Simulation summary

| compound | space group | system | method | surface energy [J/m2] | experiment |
|---|---|---|---|---|---|
| D019 Ti3In(10-11) surface | P6_3/mmc | TiIn termination above 2 Ti | r2SCAN | 2.02 | - |
| LaCuTeS | P21/c | (010) surface, ending in La over Te | r2SCAN | 0.83 | - |
| SrIrO4 | C2/c | (010) surface, ending in SrO2 over Ir | r2SCAN | 0.55 | - |
| ZrRh intermetallic | Pnma | (210) surface, Rh termination above Zr | r2SCAN | 1.73 | - |
| rock-salt LaP | Fm-3m | (100) surface, ending in LaP over LaP | r2SCAN+rVV10 | 0.81 | - |
| Ag3TiSe4 (silver titanium selenide) | P-43m | (100) surface, half a plane of Ag termination above 2 Se | r2SCAN+rVV10 | 0.41 | - |
| LaCuZr2N4 | Cmcm | (100) surface, ending in LaCuZr2N4 over LaCuZr2N4 | r2SCAN | 1.82 | - |
| Zr5C4 (zirconium carbide) | R-3m | (10-11) surface, Zr termination above C, Zr, C, Zr, Zr, C and C | r2SCAN | 2.77 | - |
| AlVSbO6(110) surface | P4_2nm | 3 O termination above Al2V2Sb2O6 | r2SCAN+U | 1.08 | - |
| YCr2Si2 (yttrium chromium silicide) | I4/mmm | (101) surface, half a plane of Y termination above Cr | r2SCAN | 1.99 | - |
| Mg6Ir | Cmcm | (111) surface, ending in Mg over Mg, Mg, Mg and Ir | r2SCAN | 0.93 | - |
| 6H-zinc monoselenide(10-10) surface | - | ZnSe termination above ZnSe | r2SCAN | 0.72 | ZnSe (F-43m): surface energy 0.6 J/m² ((110) face, fracture energy, fracture experiments) |
| La2ZnTiO6 (lanthanum zinc titanate) | P2_1/c | (010) surface, O termination above O and La | r2SCAN | 1.16 | - |
| Sr8Cu3In4N5 (strontium copper indium nitride) | Immm | (010) surface, Sr4InN2 termination above Cu3In2N | r2SCAN | 0.66 | - |
| Heusler TmAu2In | Fm-3m | (110) surface, ending in TmAu2In over TmAu2In | r2SCAN | 1.06 | - |
| Ca4Mg3Ag intermetallic | P4/mmm | (104) surface, Ca4Mg3Ag termination above Ca4Mg3Ag | r2SCAN | 0.63 | - |